Formula; Case; Method; Remark; Ir 4f7/2 binding energy (referenced to the Fermi level, calibrated to one measured line) [eV]; Ir 4f7/2 CLS relative to the substrate component [eV]
clean Ir(111) surface; "surface Ir atom (bonded to 9 Ir, and to C of the adsorbate; 0.1 Å above the adsorbate-free surface's top heavy atom) beside the adsorbed product of the step OMe* → O* + CH3* (earlier: OMe is adsorbed alone), surface coverage 0.98 nm⁻²"; RPBE ΔSCF on r2SCAN+rVV10 geometries; the product may have lower forms; 60.44; -0.36